{"formula": "ReIr₃", "sg": "P6₃/mmc, No. 194", "xc": "r2SCAN", "number of electrons in occupied 5d states per Re atom": 5.9, "band center ε_5d − EF of occupied Re states [eV]": -4.12, "number of electrons in occupied 5d states per Ir atom": 7.8, "band center ε_5d − EF of occupied Ir states [eV]": -4.39}